Calculated properties

formula; space group; case; method; remark; result
interstitial O near the a-HfO2/a-In2O3 interface; -; interface 1, depth 6.8 Å into a-In2O3, CN(In) = 1 and CN(O) = 2 for charge +2, CN(In) = 4 for charge -2; HSE06; "one site in one model; shallow levels aren't counted; the defect moves or rebonds away from this site; its depth differs with its charge"; "preferred charge state for a Fermi level at the valence band top of amorphous In2O3 2 e; stable charge q with the Fermi energy at the amorphous In2O3 conduction-band edge 0.00 e"
HfSiO4; I41/amd; Sc on Hf's site, charge +1, spin 1, about C1 symmetry, nucleus: Si with 4 O at 1.60 to 1.71 Å, 1.71 Å from the atom with the most spin; DD-PBE0 on HSE06 geometries; "a lower, rearranged state exists; the isotropic part lacks core polarization"; "Si-29 contact hyperfine constant 13.9 MHz; ²⁹Si anisotropic hyperfine parameter b (with A∥ = a + 2b) 0.54 MHz"